Calculated properties

1. Ge grown at 900 °C and doped with Ga to 10^19.8 cm⁻³: r2SCAN log10 of the free hole concentration p in cm⁻³ 19.80, acceptor binding energy 0.00847 eV, log10 dopant solubility [cm^-3] 20.94
2. Cs2BeGeO4 (F-43m, cubic): r²SCAN atomic volume 15.7 Å3/atom